{"formula": "Ge₄Zn₂O₄BrCl₃", "sg": "P1, triclinic", "xc": "HSE06", "remark": "doubtful: it includes the strain energy of another functional's geometry", "energy of mixing ΔE_mix (reference states: Ge₂ZnO₂Cl₂ and Ge₂ZnO₂Br₂, both in space group C2/m) [meV/atom]": 0.306}